Calculated properties

G0W0+BSE run on Cs2POF5 in I4mm finished: binding energy of the lowest direct exciton = 1.862 eV, energy of the lowest bright exciton = 6.208 eV, refractive index at 589 nm with excitons = 1.450